* interstitial H near the interface of monoclinic HfO2(001) on amorphous SiO2, 4.7 Å into the monoclinic HfO2 from interface 1, bonded to 1 O at charge +1, bonded to 3 Hf at charge -1: HSE06 (remark: one site in one model; a metastable level; the H stays a proton, with its electrons on the stack's own atoms; this method missed its lab check) vertical level above the valence band of monoclinic HfO2, charge 0 to +1 4.20 eV, Franck-Condon shift in the final state of the 0 → +1 charge transition 1.13 eV, mass-weighted displacement ΔQ between charge states +1 and 0 3.1 amu^½ Å